Simulation summary

The band of the O-H stretch of weakly hydrogen-bonded OH bonded to Si (one mode per cell) at the reacting site after the step Hf-O-H* + SiMe3(NMe2) → Hf-O-SiMe3* + HNMe2 (earlier: HfCl4 binds at O-H and loses Cl as HCl, then H2O replaces the grafted group's Cl with OH, releasing HCl (three times)) on hydroxylated (101) face of α-cristobalite SiO<sub>2</sub> with 4.9 OH nm⁻² present as single silanols (1.6 nm² surface cell) was studied in PBEsol (remark: another conformer than in r2SCAN+rVV10; the product may have lower forms), where its mean length of the stretching bonds equals 0.986 Å.
The band of the W-F stretch of F bonded to W (one mode per cell) at the reacting site after the step WF4* → WF3* + F* (earlier: WF6 dissociates at its bond to F, then the fragment gives F to the face) on Ru(0001) (clean) (1.0 nm² surface cell) was studied in r2SCAN+rVV10 (remark: the product may have lower forms), where its mean length of the stretching bonds equals 1.882 Å and its Cartesian force constant between the bond's two atoms (along the bond) equals 24.2 eV/Å².
Within rev-vdW-DF2, the band of the Si-H stretch of SiH3 bonded to O (the 2nd highest in wavenumber of 3 such; one mode per cell) at the reacting site after the step O-H* + SiH3(NiPr2) → O-SiH3* + HNiPr2 on a-InGaZnO<sub>4</sub> with 6.9 surface OH sites per nm² (1.2 nm² surface cell) (remark: one small patch, and a learned potential made the glass; the product may have lower forms) is found to have a mean length of the stretching bonds of 1.502 Å.
The band of the symmetric Si-Cl stretch of Cl bonded to Si (mixed with the motion of the slab's own bonds; Si-Si stretch of Si bonded to three Cl and Si; the lower in wavenumber of 2 such; one mode per cell) at the reacting site after the step SiCl4(g) → SiCl3* + Cl* (at two bonded surface atoms (bare Si and bare Si)) on otherwise H-passivated (110) surface of Si (1.3 nm² surface cell) was studied in rev-vdW-DF2 (remark: the product may have lower forms), where its mean length of the stretching bonds equals 2.065 Å.